DFT results

According to HISS, nitrogen substituting for oxygen in amorphous InGaZnO₄ generated with a cooling rate of 3 K/ps (O position with an original first shell of Ga at 1.82 Å, Zn at 1.91 Å and In at 2.07 Å, EC − EF = 0, w.r.t. ½N₂ and ½O₂) (remark: a learned potential made the glass; not checked against measurements, and a related check on crystals missed; a single hole may be bound too weakly; one site in one model) has a formation energy (charge 0) of 4.40 eV. At the r²SCAN-D4//ωB97X-D3(BJ) level, the gas-phase dissociative ionization e⁻ + MoCl(CO)5 → MoCl(CO)4⁺ + CO + 2 e⁻ (remark: not checked against measurements; a ground state's spin is unsure) shows a thermochemical threshold energy at 0 K of 9.27 eV. According to ωB97M-V//ωB97X-D3(BJ), the reaction AlH₂(SiH₃)(g) + e⁻ → AlH₂⁻(g) + SiH₃(g) (remark: not checked against measurements) has a thermochemical threshold energy at 0 K of 1.91 eV. According to HSE06-D3(BJ)//r²SCAN+rVV10, the reaction N-H* + MoO2Cl2 → N-MoO2Cl* + HCl at a full inhibitor layer of 2,2,6,6-tetramethyl-3,5-heptanedione (enol) (bound by Hthd + NH2* → C11H19O2* + NH3; 1.7 per nm²) on a-Si₃N₄ slab terminated by NH₂ (4.3 nm⁻²) and NH (4.3 nm⁻²) (1.16 nm² supercell) (remark: not checked against measurements; from a constrained structure, not a true saddle; its edge-sharing tetrahedra may be unusually reactive; one patch of a glass that a learned potential made; the slab has a lower form) has a transition-state energy (relative to the separated reactants) of 1.09 eV and an activation barrier (from the adsorbed state) of 1.56 eV.